1. underdense amorphous InGaZnO4 of density 5.24 g/cm³, O atom (bonded to 1 In, 1 Ga and 1 Zn; 3.62 Å from the defect) at an O vacancy holding one H (charge +1; as H on metal; the missing O was bonded to 1 In and 2 Zn; nearest metals Zn at 1.8 Å, In at 2.2 Å, Zn at 2.9 Å, Ga at 3.1 Å and Ga at 3.2 Å): DFT (r2SCAN) (remark: such values missed their lab check; a learned potential made the glass) quadrupole coupling C_Q of ¹⁷O 4.26 MHz, field-gradient asymmetry η 0.63